{"formula": "α-cristobalite SiO2(101) with 4.9 single silanols per nm²", "case": "reaction O-H* + SiMe3(OMe) → O-SiMe2(OMe)* + CH4 (first ligand exchange), 1.63 nm² cell", "xc": "r²SCAN+rVV10", "zero-point correction to Ea from the adsorbed state [eV]": -0.10, "ZPE correction to the apparent activation barrier, measured from the separated reactants [eV]": -0.08, "ZPE correction to the adsorption energy of the unreacted adsorbed state [eV]": 0.01, "zero-point correction to ΔE_rxn, from the separated reactants to the separated products [eV]": -0.03}
{"formula": "a free-standing (111) film of 5 cation layers cut from monoclinic (P21/c) HfO2", "case": "at +3% biaxial strain, bare", "xc": "r²SCAN+rVV10", "remark": "not checked against measurements", "separation of cation layers 1 and 2 (layer 1 outermost, mean of the two faces) [Å]": 2.732, "separation of cation layers 2 and 3 (layer 1 outermost, mean of the two faces) [Å]": 2.747}
{"formula": "gaseous IrMeF3", "case": "name: trifluoro(methyl)iridium", "xc": "ωB97X-D3(BJ)", "remark": "a ground state's spin is unsure", "maximum F-Ir-F angle [deg]": 172}
{"formula": "aqueous cleavage of the Zn-O bond of Zn(OH)(H2O)2-OZn(OH)(H2O)2 (a cluster model of an oxide of In, Ga, Zn or Sn, such as IGZO or ITO) by two HF", "case": "3 additional explicit water molecules, 1 M preassociated etchant, incoming ligand binds to the metal first", "xc": "PBE0-D3(BJ)/SMD//B3LYP-D4", "remark": "this method missed its lab check; includes the metal's uptake of water; the metal may hold too few waters; forms with a further bridge, which can be much lower, were left out", "ΔGRC relative to isolated reactants (T = 25 °C) [kJ/mol]": -66.2, "Gibbs energy of activation Δ‡G for TS1 measured from the isolated reactants (formation of the Zn-F bond, 25 °C) [kJ/mol]": -47.1, "G_rel of the 1st intermediate (intact bond, new metal-bound group other than H2O, T = 25 °C, referenced to separated reactants) [kJ/mol]": -70.8, "Gibbs energy ΔG of transition state 2 (transfer of hydrogen) relative to the infinitely separated reactants at 25 °C [kJ/mol]": -46.7, "G_rel of intermediate 2 after coordination of a new non-water ligand to the metal and before bond cleavage (25 °C, reference: separated reactants) [kJ/mol]": -48.6, "Gibbs energy ΔG of the Zn–O bond-breaking transition state TS3 at 25 °C referenced to infinitely separated reactants [kJ/mol]": -32.7}
{"formula": "polar Pca2₁ phase of HfO₂ with 25 cat.% Ce", "case": "relaxed lattice parameters and positions (zero stress), one Hf₂₄Ce₈O₆₄ SQS, no configurational averaging", "xc": "r²SCAN+rVV10", "a-axis length [Å]": 5.305, "b-axis length [Å]": 5.138, "unit-cell dimension along the c axis [Å]": 5.162}
{"formula": "Ta(NtBu)(NEt2)3 adsorbed on bare Si(100), with buckled dimers (p(2×2))", "case": "undissociated, 0.42 molecules/nm²", "xc": "RPBE-D3//r²SCAN+rVV10", "remark": "the same calculation in r2SCAN+rVV10 missed its lab check; at best metastable, as a reacted form is lower in r2SCAN+rVV10", "adsorbate binding energy Eb (more negative = stronger binding) [eV]": -2.65}
{"formula": "Al segregant at the O-terminated Mo(110)/SiO₂(0001) coincidence interface (SiO₂ as α-quartz)", "case": "A = 1.19 nm² per solute, coincidence lattice of 17:6 surface meshes, azimuthal rotation 4.7°, SiO₂ strained by -0.9% and -4.3%", "xc": "PBEsol", "remark": "the same calculation in r2SCAN missed its lab check; an idealized interface, with no sites tried inside the SiO2; the partner has distorted; the conductor would break within itself first; the fracture surfaces are metastable; the bare oxygen-rich face may have a lower form", "Rice-Wang embrittlement energy per solute atom, signed negative for embrittlers and positive for cohesion enhancers, solute ending up on the Mo fracture surface [eV]": -0.30}
{"formula": "rutile (TiO₂)_12 cell with Ga occupying 3 of the Ti sites and 1 of the interstitial sites", "case": "most stable configuration found, cell and ions fully relaxed, P1 symmetry, ideal rutile axes (a ≤ b)", "xc": "LDA", "remark": "not checked against measurements; the rutile cell can't hold a distortion that may lower it", "unit-cell dimension a [Å]": 4.550, "cell length b [Å]": 4.668, "length of lattice vector c [Å]": 2.919, "cell volume per formula unit [Å^3]": 30.99, "maximum lattice angle deviation from 90° [deg]": 0.1}
{"formula": "adsorbed CH₃CHCH on Si-terminated TaSi₂(101̄2)", "xc": "rev-vdW-DF2", "remark": "this method missed its lab check", "formation energy (reference species: CH₄(g), H₂(g)) [eV]": 2.02}
{"formula": "the reaction Cu(Cp)* → Cu* + (Cp)* on Al-terminated θ-CuAl2(001)", "xc": "harmonic transition-state theory on optB88-vdW//rev-vdW-DF2", "remark": "the same calculation in rev-vdW-DF2 missed its lab check on barriers; the saddle has no imaginary mode on a rigid slab; the surface itself rearranges", "log10 kf(200 °C) in s⁻¹": 8.5, "log10 kf(300 °C) in s⁻¹": 9.1, "log10 kf(400 °C) in s⁻¹": 9.6}
{"formula": "SnBr⁻ + H dissociation channel of electron attachment to an isolated SnHBr molecule", "xc": "B2GP-PLYP-D3(BJ)//ωB97X-D3(BJ)", "remark": "not checked against measurements", "thermochemical threshold Eth(0 K) [eV]": 1.04}
{"formula": "the reaction CH2CH* → C2H2* + H* on Si-terminated hexagonal MoSi2(10-11)", "xc": "harmonic transition-state theory on rev-vdW-DF2", "remark": "this method missed its lab check on barriers; the saddle has no imaginary mode on a rigid slab; the barrier may be too low, as DFT didn't follow the whole path", "log10 kf(200 °C) in s⁻¹": 6.0, "log10 kf(300 °C) in s⁻¹": 7.2, "log10 kf(400 °C) in s⁻¹": 8.0, "lg(k_rev/s⁻¹) at 300 °C, site-normalised, unit coverages": 5.1}